- 5-layer stack of BN in Ab Ca Ab Bc Cb stacking, stacking sequence read from the bottom up, capital letters denote anions: HSE06-D3(BJ) on r2SCAN+rVV10 geometries (remark: not checked against measurements) electrostatic potential step Δφ across the slab (vacuum above minus below) 122.1 mV, 2D sheet polarization normal to the plane (positive toward the top) 1.081 pC/m
- an antiparallel bilayer of PtSe2 on ZrS2 in AbC AcB stacking, sites lettered from the bottom, anions in capitals, strained to a common lattice: optB86b-vdW (remark: not checked against measurements) electrostatic potential step Δφ across the slab (vacuum above minus below) 33.2 mV, wavenumber of the rigid-layer shear mode 16.6 cm^-1, wavenumber of the rigid-layer breathing mode 34.2 cm^-1
- antiparallel bilayer of H-WTe2 on H-MoTe2 midway between AbA BaB and AbA CbC stacking, stacking listed bottom to top, anions in uppercase, layers strained to a common in-plane lattice constant: HSE06-D3(BJ) on r2SCAN+rVV10 geometries (remark: not checked against measurements) electrostatic potential step Δφ across the slab (vacuum above minus below) 26.5 mV
- AbbA CaB-stacked parallel CdBr<sub>2</sub>-on-InSe heterobilayer, stacking listed bottom to top, anions in uppercase, layers strained to a common in-plane lattice constant: HSE06-D3(BJ) on r2SCAN+rVV10 geometries (remark: not checked against measurements) electrostatic potential step Δφ across the slab (vacuum above minus below) 64.2 mV
- bilayer of WSSe (Se-W-S from the bottom) on MoSSe (S-Mo-Se from the bottom) in AbA CaC stacking, stacking listed bottom to top, anions in uppercase, layers strained to a common in-plane lattice constant: optB86b-vdW (remark: not checked against measurements) electrostatic potential step Δφ across the slab (vacuum above minus below) 94.9 mV, wavenumber of the rigid-layer shear mode 16.8 cm^-1, wavenumber of the rigid-layer breathing mode 28.9 cm^-1
- vdW heterobilayer (top layer SnSe<sub>2</sub>, bottom layer GaSe, parallel alignment, AbbA BcA stacking), stacking listed bottom to top, anions in uppercase, layers strained to a common in-plane lattice constant: rev-vdW-DF2 (remark: not checked against measurements) electrostatic potential step Δφ across the slab (vacuum above minus below) -106.2 mV, wavenumber of the rigid-layer shear mode 13.8 cm^-1, wavenumber of the rigid-layer breathing mode 26.0 cm^-1
- AbC AcB-stacked antiparallel bilayer SnSe<sub>2</sub>, -4% equibiaxial strain, bottom-up stacking notation, uppercase anions: rev-vdW-DF2 (remark: not checked against measurements) electrostatic potential step Δφ across the slab (vacuum above minus below) 19.5 mV, wavenumber of the rigid-layer shear mode 16.0 cm^-1, wavenumber of the rigid-layer breathing mode 26.4 cm^-1, ΔV (electrostatic potential averaged over atomic sites, top layer − bottom layer) 25.1 mV
- a bilayer of WSSe (S-W-Se from the bottom) on WSe2 in AbA CbC stacking, sites lettered from the bottom, anions in capitals, strained to a common lattice: optB86b-vdW (remark: not checked against measurements) electrostatic potential step Δφ across the slab (vacuum above minus below) 628.8 mV, wavenumber of the rigid-layer shear mode 11.5 cm^-1, wavenumber of the rigid-layer breathing mode 24.2 cm^-1
- a 6-layer stack of H-MoTe2 in AbA BcB CaC AbA BcB CaC stacking, sites lettered from the bottom, anions in capitals: HSE06-D3(BJ) on r2SCAN+rVV10 geometries (remark: not checked against measurements) electrostatic potential step Δφ across the slab (vacuum above minus below) -264.6 mV, 2D sheet polarization normal to the plane (positive toward the top) -2.343 pC/m
- a bilayer of α-In2Se3 (fourfold side down) in AbBcA CbBaC stacking, sites lettered from the bottom, anions in capitals: optB86b-vdW (remark: not checked against measurements; rough, as the gap is nearly or fully closed; a layer's own planes slip at some shifts, so it may keep its form only by symmetry) electrostatic potential step Δφ across the slab (vacuum above minus below) -1944.3 mV, wavenumber of the rigid-layer shear mode 12.8 cm^-1, wavenumber of the rigid-layer breathing mode 21.8 cm^-1
- a bilayer of MoSSe (S-Mo-Se from the bottom) on WSe2 in AbA CbC stacking, sites lettered from the bottom, anions in capitals, strained to a common lattice: rev-vdW-DF2 (remark: not checked against measurements) electrostatic potential step Δφ across the slab (vacuum above minus below) 578.9 mV, wavenumber of the rigid-layer shear mode 13.9 cm^-1, wavenumber of the rigid-layer breathing mode 27.5 cm^-1
- 5-layer stack of WSe2 in AbA CaC AbA BaB AbA stacking, stacking sequence read from the bottom up, capital letters denote anions: HSE06-D3(BJ) on r2SCAN+rVV10 geometries (remark: not checked against measurements) electrostatic potential step Δφ across the slab (vacuum above minus below) -0.9 mV, 2D sheet polarization normal to the plane (positive toward the top) -0.008 pC/m
- antiparallel bilayer of CdI2-type ZnCl2 on H-MoTe2 in AbA AcB stacking, stacking listed bottom to top, anions in uppercase, layers strained to a common in-plane lattice constant: optB86b-vdW (remark: not checked against measurements) electrostatic potential step Δφ across the slab (vacuum above minus below) 84.1 mV
- parallel bilayer of GaS on H-MoTe2 in AbA CaaC stacking, stacking listed bottom to top, anions in uppercase, layers strained to a common in-plane lattice constant: optB86b-vdW (remark: not checked against measurements) electrostatic potential step Δφ across the slab (vacuum above minus below) 35.8 mV, wavenumber of the rigid-layer shear mode 13.6 cm^-1, wavenumber of the rigid-layer breathing mode 26.8 cm^-1
- bilayer of H-MoSTe (S-Mo-Te from the bottom) on WSe2 midway between AbA BaB and AbA CbC stacking, stacking listed bottom to top, anions in uppercase, layers strained to a common in-plane lattice constant: optB86b-vdW (remark: not checked against measurements) electrostatic potential step Δφ across the slab (vacuum above minus below) 1332.0 mV
- antiparallel bilayer of GaSe-type AlS on H-MoTe2 midway between AbA BaaB and AbA CbbC stacking, stacking listed bottom to top, anions in uppercase, layers strained to a common in-plane lattice constant: HSE06-D3(BJ) on r2SCAN+rVV10 geometries (remark: not checked against measurements) electrostatic potential step Δφ across the slab (vacuum above minus below) 59.4 mV
- bilayer of PtSSe (S-Pt-Se from the bottom) on H-MoTe2 in AbA BcA stacking, stacking listed bottom to top, anions in uppercase, layers strained to a common in-plane lattice constant: optB86b-vdW (remark: not checked against measurements) electrostatic potential step Δφ across the slab (vacuum above minus below) 176.9 mV, wavenumber of the rigid-layer shear mode 21.1 cm^-1, wavenumber of the rigid-layer breathing mode 27.6 cm^-1
- 1L H-WSTe (S-W-Te, S side down) on 1L WSe<sub>2</sub> in the AbA CaC configuration, stacking listed bottom to top, anions in uppercase, layers strained to a common in-plane lattice constant: rev-vdW-DF2 (remark: not checked against measurements) electrostatic potential step Δφ across the slab (vacuum above minus below) 1411.5 mV, wavenumber of the rigid-layer shear mode 14.4 cm^-1, wavenumber of the rigid-layer breathing mode 26.2 cm^-1
- bilayer of MoSSe (S-Mo-Se from the bottom) in AbA CaC stacking, stacking sequence read from the bottom up, capital letters denote anions: rev-vdW-DF2 (remark: not checked against measurements) electrostatic potential step Δφ across the slab (vacuum above minus below) 1438.0 mV, wavenumber of the rigid-layer shear mode 18.4 cm^-1, wavenumber of the rigid-layer breathing mode 32.7 cm^-1
- MoSe<sub>2</sub> (4 layers, stacking AbA/BaB/AbA/BaB), stacking sequence read from the bottom up, capital letters denote anions: HSE06-D3(BJ) on r2SCAN+rVV10 geometries (remark: not checked against measurements) electrostatic potential step Δφ across the slab (vacuum above minus below) 0.0 mV, 2D sheet polarization normal to the plane (positive toward the top) 0.000 pC/m
- parallel-stacked SnS<sub>2</sub> (top)/HfS<sub>2</sub> (bottom) bilayer in the AbC AbC configuration, stacking listed bottom to top, anions in uppercase, layers strained to a common in-plane lattice constant: HSE06-D3(BJ) on r2SCAN+rVV10 geometries (remark: not checked against measurements) electrostatic potential step Δφ across the slab (vacuum above minus below) -26.0 mV
- MoS<sub>2</sub> (3 layers, stacked AbA BcB CaC), stacking sequence read from the bottom up, capital letters denote anions: HSE06-D3(BJ) on r2SCAN+rVV10 geometries (remark: not checked against measurements) electrostatic potential step Δφ across the slab (vacuum above minus below) -101.0 mV, 2D sheet polarization normal to the plane (positive toward the top) -0.894 pC/m
- antiparallel bilayer of boron phosphide on WS2 midway between AbA Ba and AbA Cb stacking, stacking listed bottom to top, anions in uppercase, layers strained to a common in-plane lattice constant: HSE06-D3(BJ) on r2SCAN+rVV10 geometries (remark: not checked against measurements) electrostatic potential step Δφ across the slab (vacuum above minus below) 103.7 mV
- antiparallel two-layer stack with the lower GaS layer on AbbA sites and the upper SnS<sub>2</sub> layer on CbA sites, stacking listed bottom to top, anions in uppercase, layers strained to a common in-plane lattice constant: HSE06-D3(BJ) on r2SCAN+rVV10 geometries (remark: not checked against measurements) electrostatic potential step Δφ across the slab (vacuum above minus below) -4.3 mV
- 1L H-MoSTe (Te-Mo-S, Te side down) on 1L MoSe<sub>2</sub> in the AbA BaB configuration, stacking listed bottom to top, anions in uppercase, layers strained to a common in-plane lattice constant: optB86b-vdW (remark: not checked against measurements) electrostatic potential step Δφ across the slab (vacuum above minus below) -1315.2 mV, wavenumber of the rigid-layer shear mode 19.7 cm^-1, wavenumber of the rigid-layer breathing mode 30.5 cm^-1
- AbC AcB-stacked antiparallel bilayer PtSe<sub>2</sub>, out-of-plane pressure of 1 GPa, stacking labeled bottom to top, anions in uppercase: HSE06-D3(BJ) on r2SCAN+rVV10 geometries (remark: not checked against measurements) electrostatic potential step Δφ across the slab (vacuum above minus below) 105.3 mV
- AbC AcB-stacked antiparallel bilayer SnS<sub>2</sub>, +4% equibiaxial strain, bottom-up stacking notation, uppercase anions: optB86b-vdW (remark: not checked against measurements) electrostatic potential step Δφ across the slab (vacuum above minus below) 34.0 mV, wavenumber of the rigid-layer shear mode 23.0 cm^-1, wavenumber of the rigid-layer breathing mode 33.5 cm^-1, ΔV (electrostatic potential averaged over atomic sites, top layer − bottom layer) 33.4 mV
- a stack of WSe2, MoSe2 and WSe2 (bottom to top) in AbA BcB AbA stacking, sites lettered from the bottom, anions in capitals, strained to a common lattice: HSE06-D3(BJ) on r2SCAN+rVV10 geometries (remark: not checked against measurements) electrostatic potential step Δφ across the slab (vacuum above minus below) 0.0 mV, 2D sheet polarization normal to the plane (positive toward the top) 0.000 pC/m
- stack of α-In2Se3-type Ga2Se3 (fourfold side up), α-In2Se3-type Ga2Se3 (fourfold side up) and α-In2Se3-type Ga2Se3 (fourfold side down) (bottom to top) in AcBbA BaCcB CaAbC stacking, stacking sequence read from the bottom up, capital letters denote anions: LDA (remark: not checked against measurements; rough, as the gap is nearly or fully closed) electrostatic potential step Δφ across the slab (vacuum above minus below) 739.8 mV, 2D sheet polarization normal to the plane (positive toward the top) 6.550 pC/m
- vdW heterojunction of 1L PtS<sub>2</sub> on 1L HfS<sub>2</sub> with antiparallel AbC-BaC stacking order, stacking listed bottom to top, anions in uppercase, layers strained to a common in-plane lattice constant: optB86b-vdW (remark: not checked against measurements) electrostatic potential step Δφ across the slab (vacuum above minus below) -189.3 mV, wavenumber of the rigid-layer shear mode 14.2 cm^-1, wavenumber of the rigid-layer breathing mode 29.1 cm^-1
- antiparallel bilayer of boron phosphide on MoS2 in AbA Ac stacking, stacking listed bottom to top, anions in uppercase, layers strained to a common in-plane lattice constant: HSE06-D3(BJ) on r2SCAN+rVV10 geometries (remark: not checked against measurements) electrostatic potential step Δφ across the slab (vacuum above minus below) 96.7 mV
- a 3-layer stack of WS2 in AbA CaC AcA stacking, sites lettered from the bottom, anions in capitals: HSE06-D3(BJ) on r2SCAN+rVV10 geometries (remark: not checked against measurements) electrostatic potential step Δφ across the slab (vacuum above minus below) 48.7 mV, 2D sheet polarization normal to the plane (positive toward the top) 0.431 pC/m